{"compound": "TiSnS2Se2", "space_group": "C2/m", "system": "sheet, 2 layers", "method": "PBEsol", "work function [eV]": 5.90}
{"compound": "SnMg3Si2N6", "space_group": "P31m, no. 157", "method": "PET-OMat-S+D3(BJ) (machine-learned potential)", "formation energy [eV/atom]": -0.85}
{"compound": "MoGeSi", "space_group": "Fdd2, no. 43", "system": "(010) slab, 8.8 Å film", "method": "r2SCAN", "density of states within about 0.2 eV of the Fermi level [states/eV per atom]": 0.495}
{"compound": "FeCo", "space_group": "Cmmm, no. 65", "system": "(100) slab, 6.9 Å film", "method": "PBEsol", "net magnetic moment [μB/atom]": 2.26}